First-principles data

With r2SCAN+rVV10 and r2SCAN, we obtain for MgSb<sub>4</sub>Se<sub>7</sub> (P-3m1, trigonal) a Fröhlich polaron constant α of conduction electrons of 0.509, an electron polaron binding energy E<sub>p</sub> of 11 meV, an electron polaron mass of 0.20 mₑ, a dimensionless Fröhlich hole–phonon coupling constant of 0.648, an E<sub>b</sub> (hole polaron) of 14 meV and a h⁺ polaron eff. mass of 0.34 mₑ.